| crystal | case | theory | result |
|---|---|---|---|
| an intermediate of the gas-phase protolysis MoO2Br2 + N2H4 → MoO2(NH2NH)Br + HBr | singlet, whose only reacting bonds are the old H-N and the new Mo-N | ωB97X-D3(BJ) | entropy difference ΔS vs. free reactants (298 K, 1 bar) -163.5 J/(mol K); r_Br–H (extra reactant–reactant bond) 2.10 angstrom; Br-H MBO (additional reactant–reactant bond) 0.28; net charge of the first reactant fragment from Hirshfeld population analysis -0.38 e |
| the reactant complex of the gas-phase reaction MoCl5 + Si(OH)(NH2)3 → Mo(OSi(NH2)3)Cl4 + HCl | doublet; second reactant: a molecular model of a silanol on nitride; surface modeled: silicon nitride | ωB97X-D3(BJ) | entropy difference ΔS vs. free reactants (298 K, 1 bar) -171.3 J/(mol K); net charge of the first reactant fragment from Hirshfeld population analysis -0.16 e; integrated spin density on the atoms of reactant 1 1.00 |
| reactant-side complex on the gas-phase pathway from Al(CH₃)₃ + Si(NH₂)₄ to Al(NHSi(NH₂)₃)(CH₃)₂ + CH₄ | singlet; second reactant: a molecular model of an amino group; surface modeled: silicon nitride | ωB97X-D3(BJ) | entropy difference ΔS vs. free reactants (298 K, 1 bar) -167.6 J/(mol K); net charge of the first reactant fragment from Hirshfeld population analysis -0.29 e |
| intermediate in the gas-phase ligand metathesis WO₂Cl₂ + BH₃ → WH(O)₂Cl + BH₂Cl | singlet, both breaking and forming bonds present | ωB97X-D3(BJ) | entropy difference ΔS vs. free reactants (298 K, 1 bar) -140.0 J/(mol K); r_W–B (extra reactant–reactant bond) 2.64 angstrom; W-B MBO (additional reactant–reactant bond) 0.22; net charge of the first reactant fragment from Hirshfeld population analysis 0.11 e |
| pre-reactive complex in the gas-phase reaction of TiBr₄ with (CH₃)₃CNH₂ forming Ti((CH₃)₃CNH)Br₃ and HBr | singlet spin state | ωB97X-D3(BJ) | entropy difference ΔS vs. free reactants (298 K, 1 bar) -163.6 J/(mol K); net charge of the first reactant fragment from Hirshfeld population analysis -0.21 e |
| intermediate in the gas-phase ligand metathesis MoO₂F₂ + AlH₃ → MoH(O)₂F + AlH₂F | singlet, both breaking and forming bonds present | ωB97X-D3(BJ) | entropy difference ΔS vs. free reactants (298 K, 1 bar) -143.3 J/(mol K); r_Mo–Al (extra reactant–reactant bond) 2.95 angstrom; Mo-Al MBO (additional reactant–reactant bond) 0.21; net charge of the first reactant fragment from Hirshfeld population analysis -0.06 e |
| product complex (PC) for Rh(CH₂CHCH₂)(CO)₂ + CH₃OH → Rh(CH₃O)(CO)₂ + CH₃CHCH₂ (protolysis, gas phase) | singlet spin state | ωB97X-D3(BJ) | entropy difference ΔS vs. free reactants (298 K, 1 bar) -150.3 J/(mol K); net charge of the first reactant fragment from Hirshfeld population analysis 0.28 e |
| product complex (PC) for the ligand exchange Al(CH₃)₃(g) + Si₂H₆(g) → AlH(CH₃)₂(g) + CH₃SiH₂SiH₃(g) | singlet spin state | ωB97X-D3(BJ) | entropy difference ΔS vs. free reactants (298 K, 1 bar) -152.2 J/(mol K); r_Al–Si (extra reactant–reactant bond) 2.98 angstrom; Al-Si MBO (additional reactant–reactant bond) 0.15; r_Al–H (extra reactant–reactant bond) 1.94 angstrom; Al-H MBO (additional reactant–reactant bond) 0.20; net charge of the first reactant fragment from Hirshfeld population analysis 0.01 e |
| reactant complex (RC) for MoCl₅ + HOSiH₂OSiH₂OH → Mo(OSiH₂OSiH₂OH)Cl₄ + HCl in the gas phase | doublet; path: proton relay through the neighboring OH; second reactant: a molecular model of a pair of neighbouring silanols; surface modeled: silica | ωB97X-D3(BJ) | entropy difference ΔS vs. free reactants (298 K, 1 bar) -187.8 J/(mol K); net charge of the first reactant fragment from Hirshfeld population analysis -0.14 e; integrated spin density on the atoms of reactant 1 1.00 |
| the reactant complex of the gas-phase reaction WCl5 + cyclo[OSiH2OSiH2] → W(OSiH2OSiH2Cl)Cl4 | doublet; second reactant: a molecular model of a siloxane ring of two Si; surface modeled: silica | ωB97X-D3(BJ) | entropy difference ΔS vs. free reactants (298 K, 1 bar) -152.5 J/(mol K); net charge of the first reactant fragment from Hirshfeld population analysis -0.14 e; integrated spin density on the atoms of reactant 1 0.98 |
| encounter complex for gas-phase formation of Mo(N(CH₃)₂)F₅ and SiH₃F from MoF₆ and SiH₃N(CH₃)₂ by ligand exchange | singlet spin state | ωB97X-D3(BJ) | entropy difference ΔS vs. free reactants (298 K, 1 bar) -194.0 J/(mol K); net charge of the first reactant fragment from Hirshfeld population analysis -0.17 e |
| the reactant complex of the gas-phase protolysis AlF3 + N2H4 → Al(NH2NH)F2 + HF | singlet | ωB97X-D3(BJ) | entropy difference ΔS vs. free reactants (298 K, 1 bar) -145.5 J/(mol K); net charge of the first reactant fragment from Hirshfeld population analysis -0.35 e |
| intermediate of the gas-phase oxidative addition RhCp + Si2H6 → Rh(SiH3)2Cp | triplet, both the breaking and the forming bonds present | ωB97X-D3(BJ) | entropy difference ΔS vs. free reactants (298 K, 1 bar) -148.4 J/(mol K); r_Rh–H (extra reactant–reactant bond) 1.84 angstrom; Rh-H MBO (additional reactant–reactant bond) 0.29; net charge of the first reactant fragment from Hirshfeld population analysis 0.11 e; integrated spin density on the atoms of reactant 1 1.81 |
| reactant-side complex on the gas-phase pathway from HfCl₄ + Si(OH)₂(OSiH₃)₂ to Hf(OSi(OH)(OSiH₃)₂)Cl₃ + HCl | singlet; second reactant: a molecular model of a geminal silanol; surface modeled: silica | ωB97X-D3(BJ) | entropy difference ΔS vs. free reactants (298 K, 1 bar) -208.5 J/(mol K); r_Hf–O (extra reactant–reactant bond) 2.37 angstrom; Hf-O MBO (additional reactant–reactant bond) 0.30; net charge of the first reactant fragment from Hirshfeld population analysis -0.28 e |
| product complex of the gas-phase reaction Al(CH3CH(CH3)O)(CH3)2 + Si(OH)(OSiH3)3 → Al(OSi(OSiH3)3)(CH3)2 + CH3CH(CH3)OH | singlet; second reactant: a molecular model of a lone silanol; surface modeled: silica | ωB97X-D3(BJ) | entropy difference ΔS vs. free reactants (298 K, 1 bar) -244.8 J/(mol K); net charge of the first reactant fragment from Hirshfeld population analysis 0.15 e |
| the reactant complex of the gas-phase protolysis HfCl4 + H2O2 → Hf(OOH)Cl3 + HCl | singlet | ωB97X-D3(BJ) | entropy difference ΔS vs. free reactants (298 K, 1 bar) -143.2 J/(mol K); net charge of the first reactant fragment from Hirshfeld population analysis -0.16 e |